Calculated properties

RPBE on r²SCAN geometries predicts that Re on Zr's site in amorphous Ru50Zr50 (mean over sites) (remark: the same calculation in r2SCAN missed its lab check; a learned potential made the glass; only 1 site gave a value; sites were chosen for an easy hop of the host's atom) has an Ea(vacancy hop) − Ea(Zr self-hop), from barrier difference minus vacancy binding of 0.50 eV.